DFT-PBEsol gives Zn2HfO4 (C2/m) a formation energy of -2.29 eV per atom.
vdW-DF predicts that the (100) surface plane of ScZrTe (P4/nmm) (12.2 Å thick film) has a density of states within about 0.2 eV of the Fermi level of 0.869 states/eV per atom.
optB88-vdW gives Rh-site Ir in ScTiRh (P4/nmm) (1-in-8 replacement) a density of states within about 0.4 eV of the Fermi level of 1.008 states/eV per atom.
r²SCAN+rVV10 gives Ti2VRuO6 (R3) a density of states within about 0.4 eV of the Fermi level of 0.414 states/eV per atom, a spin polarisation near the Fermi level of 69.79 % and a largest spin moment on one atom of 1.981 μB.
DFT (r2SCAN) predicts that a neutral vacancy on the Pd sublattice (site 3 of 3) in FePd3 (I4/mmm) (periodic cell with 32 atoms) has a density of states within about 0.4 eV of the Fermi level of 0.640 states/eV per atom, a spin polarisation near the Fermi level of -40.94 %, a net spin moment of the cell of 34.39 μB and a largest spin moment on one atom of 3.591 μB.
DFT (r2SCAN) gives VGe2 (I4/mmm) a lattice constant a of 3.260 Å and a lattice constant c of 8.175 Å.
DFT (r2SCAN) predicts that Mo substituting for W in VWCr2 (P4/mmm) (1 in 8) has a lattice constant a of 4.181 Å, a lattice constant c of 2.964 Å, a mean distance from the doped site to its 8 nearest neighbours of 2.558 Å and a change in volume per atom of -0.078 %.
HISS predicts that a (110) slab of TiCoNiCu (approximately 8 Å thick, with Mo on the outermost Cu sites) has a density of states within about 0.2 eV of the Fermi level of 0.472 states/eV per atom.